Calculated properties

formula	symmetry	method	result
Sr4SiP4	P-43n	r2SCAN+rVV10	average net Bader charge per Sr atom 1.44 e; average net Bader charge per Si atom 1.79 e; average net Bader charge per P atom -1.88 e
GdOs2GeSi	I4mm	r2SCAN	mean imaginary part of the interband dielectric function from 800 to 2500 nm 21
Rb2Zn3ScF12	R-3m	r2SCAN	heat of formation -3.0 eV/atom
Sr2MnHfO6	C2/m	r2SCAN+U	zz component of the Sr electric-field-gradient tensor in its principal axis system -1.24 ×10²¹ V/m²; η of the EFG at Sr 0.49; unsigned quadrupole coupling constant (QCC) of Sr 9.11 MHz; highest Sr NQR frequency 1.49 MHz; zz component of the Mn electric-field-gradient tensor in its principal axis system 0.099 ×10²¹ V/m²; η of the EFG at Mn 0.60
CaRu2P2	I4/mmm	r2SCAN	elastic tensor component C11 305 GPa; elastic tensor component C12 112 GPa; elastic tensor component C13 47.3 GPa; elastic tensor component C33 93.3 GPa; elastic tensor component C44 67.9 GPa; elastic tensor component C66 150 GPa
YSn	Cmcm	r2SCAN	Y 4d electron count per atom (filled states) 2.1; occupied Y 4d band center relative to the Fermi level -1.92 eV; Sn 5s electron count per atom (filled states) 1.3; occupied Sn 5s band center relative to the Fermi level -7.74 eV; Sn 5p electron count per atom (filled states) 2.9; occupied Sn 5p band center relative to the Fermi level -2.60 eV
LaZr4Zn5	P4/mmm	r2SCAN	magnetization 0.010 T; spin polarization of the density of states at the Fermi level 2 %
NaYSn2Br8	P2/m	r2SCAN+rVV10 shifted to the HSE06 gap	RI (long-wavelength limit) 2.08; high-frequency dielectric constant 4.34; optical constant n at 589 nm 2.19; long-wavelength refractive-index anisotropy 0.020; double refraction for 589 nm light 0.041; Abbe number (ν_d) 13
Fr2NpCl6	P-3m1	r2SCAN+rVV10	electron effective mass m* 14.00 m0
half-Heusler LiMgBi	F-43m	r2SCAN+rVV10	distance between the nearest lithium and bismuth atoms 2.92 Å; distance between the nearest magnesium and bismuth atoms 2.92 Å
LaY3As4	Cmmm	r2SCAN+rVV10	bulk modulus 80 GPa
KAgC2	P4/mmm	r2SCAN shifted to the HSE06 gap	direct absorption edge (α = 1 μm⁻¹) 3.94 eV; computed onset–gap separation (E_onset − E_gap) 0.62 eV; direct absorption edge (α = 10 μm⁻¹) 3.98 eV; α at 589 nm (direct transitions only) 0.00 per μm; theoretical maximum power conversion efficiency of a 0.5 μm thick solar cell from direct absorption 0.1 %